Calculated properties

When CsTlMoBr6 [P-31c] is calculated with HSE06, the calculated VBM–CBM gap is 1.07 eV.
We ran r2SCAN+rVV10 on C4H6N2O [C2/c] and found that its energy separation between the two highest valence bands is 0.11 eV.
When Y3Fe7Si2 [R-3m] is calculated with r2SCAN, the average Bader volume of Y is 14.9 Å³, the average Bader volume of Fe is 15.7 Å³ and the average Bader volume of Si is 15.8 Å³.
When MgRu2Sn [P4/mmm] is calculated with HSE06, the calculated VBM–CBM gap is 0.00 eV.
When C15H17NO2 [P2_1] is calculated with r2SCAN+rVV10, the mean Bader charge on carbon atoms is 0.19 e, the mean Bader charge on hydrogen atoms is 0.04 e, the mean Bader charge on oxygen atoms is -1.17 e and the mean Bader charge on nitrogen atoms is -1.33 e.
We ran r2SCAN+rVV10 on BaSbP [P2_1/m] and found that its ρ is 5.26 g/cm³.
We ran r2SCAN+SOC on CsScO2 [I-42d] and found that its spin splitting ΔEVB is 0.00 meV and its conduction band spin-splitting energy is 0.00 meV.
When PrTl3 [Pm-3m] is calculated with r2SCAN, the reflectivity for light of wavelength 450 nm is 59 %, the reflectivity for light of wavelength 550 nm is 71 %, the reflectivity for light of wavelength 633 nm is 71 % and the reflectivity for light of wavelength 650 nm is 71 %.
We ran r2SCAN on Sc6Ag2CO [Fm-3m] and found that its average Bader volume of Sc is 12.2 Å³, its average Bader volume of Ag is 37.0 Å³, its average Bader volume of C is 16.9 Å³ and its average Bader volume of O is 12.8 Å³.
When RbLiThO3 [Cmcm] is calculated with r2SCAN, the average Bader volume of Rb is 26.8 Å³, the average Bader volume of Li is 3.0 Å³, the average Bader volume of Th is 19.1 Å³ and the average Bader volume of O is 18.5 Å³.
We ran GW (G0W0 from r2SCAN) on Sb2Te5 [C2/m] and found that its calculated VBM–CBM gap is 0.66 eV.
We ran r2SCAN+rVV10 on C18H28Cl4N4O10S2Zn [P-1] and found that its E_above_hull is 275 meV per atom, its cohesive energy is 4.37 eV per atom and its ρ is 1.81 g/cm³.
We ran r2SCAN+rVV10 on Ag3NbTe2S2 [Cmm2] and found that its E_f is -0.39 eV per atom.
We ran r2SCAN on CaPdF4 [I-4m2] and found that its E_above_hull is 131 meV per atom, its cohesive energy is 4.31 eV per atom and its ρ is 4.24 g/cm³. Experiment gives CaPdF4 (KBrF4 type, I4/mcm) a density of 4.58 g/cm³ (X-ray).
We ran r2SCAN+rVV10 on C7H8MnO7 [P3_221] and found that its Pugh's ratio B/G is 2.98, its P-wave velocity VP is 5.19 km s⁻¹, its transverse sound velocity is 2.50 km s⁻¹, its mean sound speed is 2.81 km s⁻¹, its T_Debye is 376 K and its minimum lattice thermal conductivity is 1.1 W/m·K.
When Ra2PaAmO6 [Fm-3m] is calculated with r2SCAN, the maximum integrated spin magnetization within an atomic sphere is 5.35 μB.
We ran r2SCAN on Bi10Mo3O24 [C2] and found that its average Bader volume of Bi is 19.4 Å³, its average Bader volume of Mo is 10.4 Å³ and its average Bader volume of O is 14.9 Å³.
When YCo2Ge2 [I4/mmm] is calculated with r2SCAN, the shortest Co–Ge distance is 2.32 angstrom and the shortest Y–Ge distance is 3.11 angstrom.
When NaOH·H2O [Pbca] is calculated with HSE06, the calculated direct band gap is 6.28 eV and the calculated Eg^SOC is 6.26 eV.
We ran r2SCAN on Sc5HfRu6 [Immm] and found that its V/N is 16.4 A^3/atom.
When U2I6Br [P1] is calculated with r2SCAN+U, the Br magnetic moment is -0.05 μB.
When ZrNi4As2 [P42/mnm] is calculated with r2SCAN, the number of 4d electrons per zirconium atom in filled states is 3.2, the EF-referenced center of mass of the occupied Zr 4d partial DOS is -2.93 eV, the number of 3d electrons per nickel atom in filled states is 8.9, the EF-referenced center of mass of the occupied Ni 3d partial DOS is -2.08 eV, the number of 4s electrons per arsenic atom in filled states is 1.5 and the EF-referenced center of mass of the occupied As 4s partial DOS is -12.85 eV.
We ran r2SCAN on La4AgSnO [Cmcm] and found that its width of the energy range where the principal components of Re ε differ in sign is 0.00 eV and its mean imaginary dielectric constant ε₂ due to interband transitions at wavelengths of 800 to 2500 nm is 32.
When Hf3Ru3Ge2Si [P-62m] is calculated with r2SCAN, the E_f is -0.90 eV per atom.
We ran r2SCAN on Mg2Pt2ZnSi [Ibam] and found that its luminous transmittance of a 10 nm thick film is 26 %, its width of the energy range where the principal components of Re ε differ in sign is 0.00 eV and its mean imaginary dielectric constant ε₂ due to interband transitions at wavelengths of 800 to 2500 nm is 44.
When YAgO [P4/nmm] is calculated with r2SCAN, the DOS at EF is 0.086 per eV per atom.
We ran r2SCAN+rVV10 on VS2 [P-6m2] and found that its magnetic moment per atom is 0.00 μB/atom.
When LaCu6Ge2 [P4/mmm] is calculated with r2SCAN, the abs. cross section per particle volume (small sphere in water, 400–700 nm) is 20 μm²/μm³ and the abs. cross section per particle volume (small sphere in water, 700–1350 nm) is 5.4 μm²/μm³.
We ran r2SCAN on Na3PrPm2S6 [C2/m] and found that its V/N is 24.4 A^3/atom.
We ran HSE06 on Sr3Fe2IrO9 [P-3m1] and found that its largest sphere-integrated Fe moment magnitude is 3.87 μB, its largest sphere-integrated Ir moment magnitude is 1.28 μB and its largest sphere-integrated O moment magnitude is 0.23 μB.
We ran r2SCAN+rVV10 on Cs2MoOS3 [Pnma] and found that its magnitude of CQ(O) is 0.091 MHz and its highest zero-field quadrupole resonance frequency of the O nuclei is 0.026 MHz.
We ran r2SCAN on HoCrO4Br [C2/m] and found that its DOS effective mass md* of the conduction band is 8.6 m0, its conduction-band effective DOS at room temperature is 6.3e+20 cm^-3, its energy difference between the first and second conduction bands is 0.01 eV, its hole mass is 0.94 m0, its hole density-of-states effective mass is 6.7 m0 and its effective DOS Nv (T = 300 K) is 4.4e+20 cm^-3.